Calculated properties

Formula & Space group & Case & Functional & Remark & Result \\
\hline
clean GaAs(001)(2×4)-β2 & - & reaction H2O(g) → OH* + H* (dissociative adsorption) at the two atoms of one dimer (bare As and bare As), the dimer is a top one, 2.55 nm² cell & r²SCAN+rVV10 & - & bond distance of the new O-As bond in the product state 1.94 Å; bond distance of the new H-As bond in the product state 1.51 Å \\
SiH₂N(CH₃)₂(ads) → N(CH₃)₂(ads) + SiH₂(ads) on hexagonal MoSi₂(10-11) (Si termination) & - & - & harmonic transition-state theory on r²SCAN+rVV10//rev-vdW-DF2 & the same calculation in rev-vdW-DF2 missed its lab check on barriers; further bonds break past the saddle & log10 of the site-normalized backward rate constant in s⁻¹ at unit coverages, 300 °C 7.7 \\
the reaction Mo(NH)Br3* → Mo(HBr)NBr2* on Mo/N-terminated β-Mo2N(001) & - & - & r²SCAN+rVV10//rev-vdW-DF2 & the same calculation in rev-vdW-DF2 missed its lab check; the program warned about an electronic state & barrier height from the adsorbed reactant to the transition state 2.84 eV \\
As/InAs(110) (single adatom, bare surface) & - & - & rev-vdW-DF2 & not checked against measurements & ΔE_ads from the free atom (negative = exothermic) -2.059 eV \\
polar orthorhombic (space group No. 29) ZrO₂ with Ca on 3.12% of cation sites, compensating V_O on 1.56% and uncompensated V_O on 1.56% of O sites & - & stress-free, one quasi-random Zr31CaO62 cell, uniform polarization reversal with oxygen crossing the cation planes, through Pbcm & LDA & the same calculation in r2SCAN+rVV10 missed its lab check; real films switch at far lower fields & intrinsic coercive field from the maximum slope of the switching path, forward 13.9 MV/cm; theoretical intrinsic coercivity from the steepest slope of the polarization-reversal path, backward 13.8 MV/cm \\
SiCl₄ on an a-SiO₂ surface with an OH density of 4.1 nm⁻² & - & coverage 0.69 per nm², intact & HSE06-D3//r²SCAN+rVV10 & the same calculation in r2SCAN+rVV10 missed its lab check; one small patch, and a learned potential made the glass; the surface is metastable, as it has a lower form & adsorbate binding energy E_b (more negative = stronger binding) -0.78 eV \\
amorphous InGaZnO4 of low density (5.24 g/cm³) & - & O atom (bonded to 2 In and 2 Zn; 3.56 Å from the defect) at interstitial H (charge -1; as a hydroxyl; nearest metals Ga at 2.5 Å, In at 2.6 Å, In at 2.8 Å, In at 2.8 Å and In at 3.1 Å) & r2SCAN & not checked against measurements; a learned potential made the glass; metals trap two of the electrons, and in HSE06 such forms are almost never as stable as charge +1; without the cell's charged background, about 0.2 eV higher per unit of positive charge; with the core hole its sign may differ & initial-state O 1s core-level binding energy shift relative to the O average in the defect-free film -0.36 eV; O 1s binding energy shift in the initial-state approximation, relative to the same atom without the defect 0.01 eV \\
the gas-phase reaction HfCpCl3 + SiH(OSiH3)3 → Hf(Si(OSiH3)3)Cl3 + CpH & - & second reactant: a molecular model of a hydride; surface modeled: silica & PBE0-D3(BJ)//ωB97X-D3(BJ) & not checked against measurements; the new group bends back onto the metal, which a surface may not allow & enthalpy of reaction at 298 K 226.9 kJ mol⁻¹ \\
ZrN & Fm-3m & isolated 0.23 nm thick (100) slab, 1 atomic layer & PBEsol on rescaled r²SCAN geometries & not checked against measurements & excess energy with respect to bulk at 0 K 1.327 eV/atom; effective surface energy γ_eff at 0 K (excess energy per nominal area) 2.05 J/m^2 \\
the reaction cyclo[C(C(C)(CH2))CHCHC(CO)CHCH]* → cyclo[C(CC)CHCHC(CO)CHCH]* + CH2* on Ru(10-11) & - & - & RPBE//rev-vdW-DF2 & - & barrier height from the adsorbed reactant to the transition state 1.03 eV \\
P42/nmc tetragonal HfO₂, Mg on 3.12% of cation sites, compensating O vacancies on 1.56% of O sites & - & clamped to the polar phase's (001) plane at 0% biaxial strain, in its own lowest orientation, one quasi-random Hf31MgO63 cell & r²SCAN+rVV10 & the tetragonal cell is distorted, and is tetragonal only on average & Bader charge of Mg (average) 1.77 e; Bader charge of Hf (average) 2.73 e; Bader charge of O (average) -1.37 e \\
the reaction Cu(acac)2* → Cu(acac)* + acac* on Al-terminated θ-CuAl2(001) precovered with 1.1 acac per nm² & - & 1.83 nm² cell, acac: acetylacetonate & rev-vdW-DF2 & this method missed its lab check on clean surfaces' barriers; the barrier may be far too high, as the path may not begin at the reactant's lowest pose; the surface itself rearranges & transition-state energy relative to the gas-phase reactant -3.61 eV \\
clean (100) surface of TiN & - & reaction [C4H12NSi]* + Mo(NtBu)2(NMe2)2 → NMe2* + [C4H12NSi]Mo(NtBu)2(NMe2)* (Mo(NtBu)2(NMe2)2 = bis(tert-butylimido)bis(dimethylamido)molybdenum) at a full inhibitor layer of bis(dimethylamino)dimethylsilane (bound by SiMe2(NMe2)2 → SiC4H12N* + C2H6N*; 1.1 per nm²), 1.78 nm² cell & rev-vdW-DF2//r²SCAN+rVV10 & not checked against measurements; other bonds change too & reaction energy with the products still adsorbed, referenced to the separated reactants 1.15 eV \\
H-covered Si(110) & - & reaction H* + H* → H2(g) (recombinative desorption) at two bonded surface atoms (Si-H and Ge-H), 1.25 nm² cell & RPBE//r²SCAN+rVV10 & r2SCAN+rVV10 missed its lab check on barriers; a higher saddle may lie on the way; other bonds change too; the surface rearranged as it relaxed & activation energy 2.23 eV; activation energy of the reverse reaction starting from the adsorbed products 0.82 eV \\
a-In-Ga-O (cation ratio In:Ga = 3:1) & - & In atom (bonded to 5 O and 1 H; to 6 O without the defect; 2.23 Å from the defect) at an O vacancy holding one H (charge +1; as H on metal; the missing O was bonded to 3 In and 1 Ga; nearest metals In at 2.0 Å, In at 2.2 Å, In at 2.3 Å, Ga at 2.9 Å and In at 3.7 Å) & LAK on r²SCAN geometries & such values missed their lab check, which had only other elements; a learned potential made the glass & nuclear quadrupole interaction constant C_Q(¹¹⁵In) -122 MHz \\
gas-phase dissociation SnMe3(GeH3)⁺ → SnMe2(GeH3)⁺ + CH3 & - & - & ωB97M-V//ωB97X-D3(BJ) & not checked against measurements & 0 K dissociation energy 1.08 eV \\
a-In-Ga-O (cation ratio In:Ga = 2:1) & - & O atom (bonded to 3 In; 3.74 Å from the defect) at interstitial H (charge -1; as a hydroxyl; nearest metals Ga at 2.3 Å, In at 2.6 Å, Ga at 2.7 Å, In at 3.0 Å and Ga at 3.5 Å) & LAK on r²SCAN geometries & such values missed their lab check; a learned potential made the glass; it may ionize in a larger cell; metals trap two of the electrons, and in HSE06 such forms are almost never as stable as charge +1; includes a lasting rearrangement of the glass; the sign means little, as η is near 1 & ¹⁷O QCC (C_Q) -4.71 MHz \\
Σ9 (221)[1-10] symmetric tilt grain boundary in bcc Fe & - & - & r2SCAN & not checked against measurements & bulk W_sep on the GB planes 5.30 J/m^2 \\
AlCu(310) surface & C2/m & outer planes as cut: Cu/Cu/Al/Cu at depths of 0.0/0.3/0.5/0.8 Å, axes: 12.1 × 4.1 × 6.9 Å & RPBE//rev-vdW-DF2 & not checked against measurements & E_vac − E_F 4.35 eV \\
gas-phase cleavage of the parent ion CF₃OCH₃⁺ into the fragment ion CH₃OCF₂⁺ and atomic F & - & parent molecule: methyl trifluoromethyl ether & ωB97M-V//ωB97X-D3(BJ) & not checked against measurements & 0 K dissociation energy 1.28 eV \\
amorphous InGaZnO_x (In/Ga/Zn molar ratio 5/1/6) & - & O atom (neighbours Ga at 1.96 Å (which has 4 O), Zn at 2.00 Å (4 O), In at 2.23 Å (6 O); H at 1.94 Å; 1.94 Å from the defect) with the most spin in its sphere at interstitial H (charge 0; as H on metal; nearest metals Ga at 1.8 Å, Zn at 2.6 Å, Zn at 2.7 Å, Ga at 2.7 Å and In at 3.1 Å) & HSE06 on r²SCAN geometries & a learned potential made the glass; this form is never the stable one in HSE06 & isotropic component of the ¹⁷O hyperfine tensor -75.0 MHz; ¹⁷O HFC tensor principal value of least magnitude -16.0 MHz; ¹⁷O hyperfine coupling A_yy (intermediate-magnitude principal value) -17.0 MHz; largest-magnitude principal component of the oxygen-17 hyperfine interaction -194 MHz \\
gas-phase reaction V(tBu)4 → V(tBu)3 + tBu & - & - & PBE0-D3(BJ) & - & DH_298 (bond dissociation enthalpy) 127.8 kJ mol⁻¹; ΔS of reaction at T = 298 K and p = 1 bar 238 J/(mol K) \\
reactant-complex minimum on the gas-phase potential energy surface for MoO₂Br₂ + SiH(NH₂)₃ → MoH(O)₂Br + SiBr(NH₂)₃ & - & singlet; second reactant: a molecular model of a hydride on nitride; surface modeled: silicon nitride & ωB97X-D3(BJ) & - & ΔS(298 K, 1 bar) relative to separated reactants -180.6 J/(mol K); d(Mo–N) of the additional bond between the reactants 2.26 Å; Mo–N Mayer BO (additional inter-reactant bond) 0.49; net charge of the first reactant fragment from Hirshfeld population analysis -0.24 e \\
NiAl(110) slab with one Pt atom substituted at the Ni site 0.2 Å below its Al/Ni-terminated surface & - & - & rev-vdW-DF2 & - & vertical position of Pt above the clean surface's outermost atoms -0.08 Å; shift of Pt from its lattice site 0.12 Å; Pt–Al NN distance 2.52 Å; Pt–Ni NN distance 2.90 Å; Bader net atomic charge Q(Pt) -2.47 e; maximum atomic displacement d_max in the host 0.07 Å \\